Simulation summary

When gaseous InHF (name: fluorohydridoindium) is calculated with binary-encounter-Bethe (BEB) theory on Hartree-Fock orbitals with an ωB97M-V threshold (remark: not checked against measurements), the total cross section for ionization by electron impact at 70 eV is 5.18 Å², the total cross section for ionization by electron impact at 100 eV is 5.28 Å², the total cross section for ionization by electron impact at 200 eV is 4.61 Å², the total cross section for ionization by electron impact at 500 eV is 3.00 Å² and the total cross section for ionization by electron impact at 1000 eV is 1.91 Å².
We ran binary-encounter-Bethe (BEB) theory on Hartree-Fock orbitals with an ωB97M-V threshold on gaseous Se(OEt)2 (name: diethoxoselenium) (remark: not checked against measurements) and found that its total cross section for ionization by electron impact at 70 eV is 17.0 Å², its total cross section for ionization by electron impact at 100 eV is 16.8 Å², its total cross section for ionization by electron impact at 200 eV is 13.6 Å², its total cross section for ionization by electron impact at 500 eV is 8.05 Å² and its total cross section for ionization by electron impact at 1000 eV is 4.90 Å².
We ran binary-encounter-Bethe (BEB) theory on Hartree-Fock orbitals with an ωB97M-V threshold on gaseous SnMe2F (name: fluorodimethyltin) (remark: not checked against measurements) and found that its total cross section for ionization by electron impact at 70 eV is 10.2 Å², its total cross section for ionization by electron impact at 100 eV is 10.0 Å², its total cross section for ionization by electron impact at 200 eV is 8.00 Å², its total cross section for ionization by electron impact at 500 eV is 4.73 Å² and its total cross section for ionization by electron impact at 1000 eV is 2.88 Å².
We ran binary-encounter-Bethe (BEB) theory on Hartree-Fock orbitals with an ωB97M-V threshold on gaseous AlMe2(NHtBu) (name: (tert-butylamido)dimethylaluminium) (remark: not checked against measurements) and found that its total cross section for ionization by electron impact at 70 eV is 21.8 Å², its total cross section for ionization by electron impact at 100 eV is 21.1 Å², its total cross section for ionization by electron impact at 200 eV is 16.6 Å², its total cross section for ionization by electron impact at 500 eV is 9.63 Å² and its total cross section for ionization by electron impact at 1000 eV is 5.81 Å².